Computed values

With LAK on r2SCAN geometries, we obtain for a Zn atom (bonded to 5 O; 3.40 Å from the defect) at interstitial H (charge -1; as H on metal; nearest metals Ga at 1.6 Å, Zn at 1.8 Å, Ga at 2.9 Å, In at 3.0 Å and Ga at 3.2 Å) in InGaZnO4 in the amorphous state (remark: such values missed their lab check; a learned potential made the glass; usually not the lowest form at this charge; the sign means little, as η is near 1) a QCC C_Q for Zn-67 of 15.8 MHz. Calculations on a Zn atom (bonded to 4 O at 1.89 to 2.02 Å) in amorphous In-Ga-Zn oxide (In:Ga:Zn = 1:3:2) (defect-free, quenched sample 4) with HSE06 on r2SCAN geometries (remark: such values missed their lab check; a learned potential made the glass) yield a QCC C_Q for Zn-67 of -24.7 MHz.